## amorphous oxide with a metal composition of In:Ga:Zn = 3:2:1, mean spectrum of 8 random O atoms, defect-free, melt-quenched sample 5, broadened by 1 eV, energy scale aligned to the experimental peak of ZnO
r2SCAN with a full core hole results
remark: not checked against measurements; a learned potential made the glass
maximum cross section σ$_{max}$ of the sole O K-edge absorption peak: 0.95 Mb

## Al$_{3}$Cu$_{2}$ (P$\bar{3}$m1), N at a vacancy of Cu near Cu on Al's site, replacing one 1a Al atom
DFT-r2SCAN results
remark: may depend on the cell's size
Δr(N, nearest ideal Cu site): 1.05 Å

## amorphous oxide with a metal composition of In:Ga:Zn = 2:3:1, Ga atom (with a share of the trapped electrons; neighbours O at 1.82, 1.88 and 1.94 Å; nearest metal Zn at 2.45 Å; 1.28 Å from the defect) at an O vacancy (charge 0; the missing O was bonded to 1 In, 1 Ga and 2 Zn; nearest metals Ga at 1.3 Å, Zn at 1.8 Å, Zn at 1.9 Å, In at 2.4 Å and In at 3.3 Å)
DFT-r2SCAN results
remark: a learned potential made the glass
Δn$_{s}$ in the atomic sphere relative to the same atom without the defect: 0.10

## theta-Al$_{2}$O$_{3}$ (C2/m), interstitial Pd (Pd$_\text{i}$) diffusion, path: the lowest for long-range travel along one line, charge +2
DFT-r2SCAN results
remark: a rival form or path lies close; not checked against measurements
volume of migration, defined as +∂E$_{m}$/∂p: 4.1 Å3
rate of change of the diffusion barrier with equibiaxial tensile strain in the (001) plane: -268 meV/%
dE_m/dε (uniaxial stress ∥ [100], tensile ε > 0): -88 meV/%

## β-N$_{4}$Si$_{3}$, C$_\text{Si}$–Ti$_\text{Si}$ complex, charge -3, spin 1/2, about C1 symmetry, nucleus: Si with 4 N at 1.67 to 1.76 Å, 3.03 Å from the atom with the most spin
PBEsol on HSE06 geometries results
remark: the isotropic part lacks core polarization
isotropic hyperfine interaction with the ²⁹Si nucleus: -36.0 MHz
²⁹Si dipolar hyperfine coupling T (A∥ = a$_{iso}$ + 2T): -0.46 MHz

## BSG oxide with a 4:15 B-to-Si atomic ratio (simulation cell Si$_{30}$B$_{8}$O$_{72}$), reaction Si-O + HCl → Si-Cl + H-O of one molecule with one Si-O bond, one representative site, d(Si–O) = 1.62 Å, ∠Si–O–Si = 130°, attacked Si bound to 4 O, leaving O to 2 Si
PBE0-D3(BJ) on r2SCAN+rVV10 geometries results
remark: the glass is a bond-switching model
computed electronic gap of the cell at k = 0 before the gas molecule enters: 8.28 eV
computed Γ-point band gap of the supercell in the pre-reaction complex: 7.79 eV
computed Γ-point band gap of the product supercell: 8.00 eV

## HfZrO4 (Pc), W on Hf's site next to interstitial H, polar orthorhombic phase, Hf and Zr in alternate (001) planes, charge +1, spin 1, about C1 symmetry, nucleus: Zr with 7 O at 2.03 to 2.27 Å, 3.37 Å from the atom with the most spin
r2SCAN on HSE06 geometries results
net unpaired spin inside the atomic Voronoi polyhedron: 0.007 electrons

## solid C12H24B3N3 (SMILES C1CCN2B(C1)N1CCCCB1N1CCCCB21), C2/c molecular crystal, primitive cell of 4 formula units, disorder represented by an ordered model
PBE0-D4//rev-vdW-DF2 results
remark: the same calculation in rev-vdW-DF2 missed its lab check on differences between like compounds
electronic energy change on sublimation (no vibrational terms): 103.1 kJ mol⁻¹
sublimation enthalpy at 298 K, estimated as the static lattice energy magnitude minus 2RT: 98.2 kJ mol⁻¹
ΔE$_{disp}$ (D4 part of the static sublimation energy): 125.6 kJ mol⁻¹

## adsorbed AlI$_{3}$ on CoAl(110) (mixed Al/Co termination, CH$_{2}$CHCH$_{2}$ precoverage 3.3 nm⁻²), slab cell with a surface area of 0.91 nm²
r2SCAN+rVV10//rev-vdW-DF2 results
remark: the same calculation in rev-vdW-DF2 missed its lab check on clean surfaces; the slab's lower magnetic state isn't used
binding energy to the surface (negative if bound): -2.52 eV

## CH3CH(CH3)NCC adsorbed on Co/Si-terminated CoSi2(110)
rev-vdW-DF2 results
remark: this method missed its lab check
formation energy w.r.t. CH$_{4}$(g) + NH$_{3}$(g) + H$_{2}$(g): 5.17 eV

## Si(100)-(2×1), with one H on each dimer atom, reaction Si-H* + NiCp2 → Si-Ni(C5H5)* + CpH (ligand exchange on a hydrogen-ended surface), 1.18 nm² cell
r2SCAN+rVV10 results
formed Ni-Si bond length in the final state (FS): 2.28 Å

## reaction of HCl with GaF$_{2}$(H$_{2}$O)–OGa(OH)$_{2}$(H$_{2}$O) (model compound for Ga$_{2}$O$_{3}$) that cleaves the Ga–O linkage in aqueous solution, extra explicit H2O: 3, etchant: 1 mol/L, preassociated, pathway: metal binds incoming ligand first
ωB97M-V/C-PCM//B3LYP-D4 results
remark: this method missed its lab check; includes the metal's uptake of water; the metal may hold too few waters; forms with a further bridge, which can be much lower, were left out
complexation free energy at 25 °C (reactant complex minus separated reactants): -71.9 kJ mol⁻¹
G(TS1) − G(separated reactants) for Ga–Cl formation at 25 °C: -24.7 kJ mol⁻¹
ΔG(INT) relative to isolated reactants (bond unbroken, new metal-bound group other than H₂O, T = 25 °C): -78.6 kJ mol⁻¹
Gibbs free energy change ΔG on going from the separated reactants to the second TS (Ga–O scission) at 25 °C: -41.1 kJ mol⁻¹

## Ge(100)-(2×1):H,OH with one of each on every dimer and all OH along the same edge of the row, Ga atom (in C2H6Ga; bonded to 2 C, and to 2 O of the surface) of the adsorbed product of the step O-H* + GaMe3 → O-GaMe2* + CH4, coverage 0.78 × 10¹⁴ cm⁻²
r2SCAN ΔSCF on r2SCAN+rVV10 geometries results
remark: not checked against measurements; the product may have lower forms
Ga 2p3/2 binding energy minus that of Ga bonded to 3 C in gaseous trimethylgallium: -1.60 eV
initial-state effect on the Ga 2p3/2 CLBE shift, referenced to Ga bonded to 3 C in GaMe3 vapor: -0.23 eV
final-state term of the Ga 2p3/2 CLS (total minus initial-state part) relative to Ga bonded to 3 C in gaseous GaMe3: -1.37 eV

## clean Ni(111), ordered monolayer of the phosphonic acid C11H25O3P (R-PO(OH)2 → RPO3H* + ½ H2, R = undecyl)
r2SCAN+rVV10 on rev-vdW-DF2 geometries results
remark: not checked against measurements; a small difference, which magnifies errors
incremental reaction energy per added molecule (3.21 → 3.85 nm⁻², negative if exothermic): -2.6 eV
incremental reaction energy per added molecule (3.85 → 4.81 nm⁻², negative if exothermic): -3.0 eV

## 4H-CSi, Zn$_\text{Si}$, 4H crystal, h site of the Si sublattice, uncharged defect, spin 2S = 2
r2SCAN + T-matrix results
remark: not checked against measurements; leaves out scattering by the defect's spin or reorientation; rough, as its electronic state depends on the k-points
f$_{res}$,min from the phonon scattering phase shifts, sharp or broad resonance: 4.8 THz

## Ga$_{2}$O$_{3}$ (amorphous), Ga atom (bonded to 4 O; 2.81 Å from the defect) at an O vacancy holding one H (charge +1; as H on metal; the missing O was bonded to 3 Ga; nearest metals Ga at 1.9 Å, Ga at 2.0 Å, Ga at 2.4 Å, Ga at 2.8 Å and Ga at 3.6 Å)
DFT-r2SCAN results
remark: not checked against measurements; a learned potential made the glass; without the cell's charged background, about 0.2 eV higher per unit of positive charge; with the core hole its sign may differ
initial-state ΔBE(Ga 1s) vs. the Ga mean in the defect-free film: 0.62 eV
initial-state ΔBE(Ga 1s) vs. the same atom without the defect: 0.17 eV

## a C dangling bond (backed by three C, a C on a Si site of the top layer) near the interface of SiO2 on the polar faces of 4H-SiC (model 4), 0.9 Å into the 4H-SiC from interface 1, the Si face, (0001), of 4H-SiC against SiO2, total charge 0, reaction: C-Cl + H2O → C-OH + HCl
r2SCAN+rVV10 + transition-state theory with a kT/h prefactor results
remark: one path at one site in one model; an end point may not be fully relaxed; not checked against measurements
log10 of the backward rate constant in s⁻¹, including ZPE correction, at 125 °C: -14.4
log10 of the backward rate constant in s⁻¹, including ZPE correction, at 400 °C: -3.0

## a Si dangling bond (backed by two N and one O) with added S near the interface of Si4O5N2 on Si(001), 1.9 Å into the amorphous Si4O5N2 from interface 1
DFT-HSE06 results
remark: one site in one model; this method missed its lab check
A$_{iso}$(33S) of the atom with the highest spin population, q = 0: 15.0 MHz

## Si(OH)$_{2}$F-OH + HF + HCl in water, Si-O bond cleavage, microsolvated by 3 additional H2O, c(preassociated etchant) = 1 mol/L, associative path
LC-ωPBE-D3(BJ)/SMD//B3LYP-D4 results
remark: this method missed its lab check; in ωB97M-V/SMD it lies below a neighboring minimum, so is no barrier from that side
ΔG‡(TS2, H transfer) measured from the separated reactants at 25 °C: 23.2 kJ mol⁻¹

## ZnO (P63mc), wurtzite structure, in compression along [2-1-10], other stresses relaxed
DFT-r2SCAN results
remark: not checked against measurements; approximate; only a few wavevectors were tested
critical true stress σ$_{c}$ (elastic instability occurs first): 21.7 GPa
compressive engineering strain at first instability: 13.8 %

## amorphous SiO$_{2}$ with 4.1×10¹⁴ F atoms/cm², ligand transfer F* + B(CH3)3 → CH3* + BF(CH3)2, which hands CH3 to a top Si atom (originally bonded to 3 O and 1 F), 1.45 nm² slab cell
transition-state theory on rev-vdW-DF2//r2SCAN+rVV10 results
remark: r2SCAN+rVV10 missed its lab check on barriers; one patch of a glass that a learned potential made; the surface is metastable, as it has a lower form
log10 of the gas-surface reaction rate per open site in s⁻¹ at 1 Torr and 150 °C, gas phase as the initial state: -19.4
log10 of the gas-surface reaction rate per open site in s⁻¹ at 1 Torr and 250 °C, gas phase as the initial state: -15.7
log10 of the gas-surface reaction rate per open site in s⁻¹ at 1 Torr and 350 °C, gas phase as the initial state: -13.2
log10 of the surface reaction rate constant in s⁻¹ at 150 °C, from the adsorbed state: -11.5
log10 of the surface reaction rate constant in s⁻¹ at 250 °C, from the adsorbed state: -7.1
log10 of the surface reaction rate constant in s⁻¹ at 350 °C, from the adsorbed state: -4.1

## hexagonal GaN, Ca$_\text{Ga}$–S$_\text{N}$ complex, charge +1, spin 1/2, about Cs symmetry, nucleus: Ga with 4 N at 1.93 to 1.95 Å, 3.34 Å from the atom with the most spin
PBEsol on HSE06 geometries results
⁶⁹Ga quadrupole coupling constant: -2.85 MHz
net unpaired spin inside the atomic Voronoi polyhedron: -0.001 electrons

## gas-phase formation of WO(CH$_{3}$CH$_{2}$O)F$_{3}$ and HF from WOF$_{4}$ and CH$_{3}$CH$_{2}$OH by protonolysis
r2SCAN-D4//ωB97X-D3(BJ) results
remark: the same calculation in ωB97M-V missed its lab check on activation energies; the saddle lies below the separated products
enthalpy of the singlet transition state relative to the separated reactants at 298 K: -14.1 kJ mol⁻¹

## Al$_{3}$GaP$_{4}$ (P$\bar{4}$3m), Pb$_\text{Al}$, ordered phase of the alloy
DD-RSH-CAM results
remark: a lower state may be missing; this method missed its lab check on levels
ZPL (h⁺ capture at q = 0): 2.02 eV
relaxation energy E$_{rel}$ (hole capture, initial charge 0): 0.25 eV
⟨ħω⟩ (h⁺ capture, initial q = 0): 39 meV
lower bound on the HR factor for hole capture at charge 0: 6.4
crossing-point barrier for nonradiative multiphonon hole capture by the center in charge state 0: 3.14 eV
E$_{em}$ (radiative h⁺ capture, initial charge 0): 1.77 eV